{"compound": "Zn2SeS", "space_group": "P-4m2, #115", "method": "SCAN", "theoretical direct band gap [eV]": 2.134}
{"compound": "Al3PAs2", "space_group": "P3m1, #156", "system": "+1.5% biaxial strain in the (0001) plane", "method": "r²SCAN", "strain energy per atom [meV atom⁻¹]": 5.410, "mean in-plane normal stress in the tension-positive convention [GPa]": 2.598}
{"compound": "hafnium zirconium sulfide (Hf2ZrS6)", "space_group": "C2/m, #12", "system": "+3% biaxial strain in the (001) plane", "method": "PBE+D3(BJ)", "first-shell S bond distance (max.) [angstrom]": 2.583, "strain along the (001) plane normal [%]": -1.272}
{"compound": "hafnium titanium nitride (HfTiN2)", "space_group": "P4/mmm, #123", "system": "+1.2% shear strain between [100] and [001]", "method": "r²SCAN", "mean distance to the closest neighbouring atom [angstrom]": 2.198, "smallest first-neighbour distance of hafnium [angstrom]": 2.198, "first-shell Hf bond distance (max.) [angstrom]": 2.200}